{"formula": "TaN(001)/a-HfO2/TaN(001) stack with 4.8 extra O atoms per nm²", "case": "N atom (bonded to 5 Ta at 2.11 to 2.34 Å and 1 Hf at 2.51 Å; 3.0 Å from the defect's centre; 0.4 Å outside the electrode's outer plane) at H on O's site (1.9 Å into the amorphous HfO2 from the electrode's outer plane) in a stack", "xc": "r2SCAN meta-GGA", "remark": "one small model of the interface; the stack has a lower, rebuilt form; includes a wider rearrangement of the stack; atoms move off their sites", "ground-state atoms-in-molecules (AIM) charge on N [e]": -1.77}
{"formula": "trigonal tungsten hemicarbide (W2C)", "sg": "P-31m", "case": "N_i diffusion, N replacing C by kick-out at equilibrium, rate-limiting saddle for (001) in-plane diffusion, N first shell 4 W", "xc": "r2SCAN meta-GGA", "net Bader charge of nitrogen [e]": -1.37, "volume of the N atom's Bader basin [Å³]": 9.4}
{"formula": "cubic magnesium monoxide (MgO)", "sg": "Fm-3m", "case": "Al_Mg–N_O pair, charge 0, atom: N with 1 Al at 1.90 Å and 5 Mg at 2.07 to 2.14 Å, part of the defect", "xc": "r2SCAN meta-GGA", "ground-state partial charge on nitrogen from Bader analysis [e]": -2.33}
{"formula": "hexagonal tantalum disilicide (TaSi2)", "sg": "P6_222", "case": "N_i diffusion, at the highest-energy saddle point for 3D diffusion, N coordinated by 3 Si and 1 Ta", "xc": "r2SCAN meta-GGA", "net Bader charge of nitrogen [e]": -2.18, "volume of the N atom's Bader basin [Å³]": 11.2}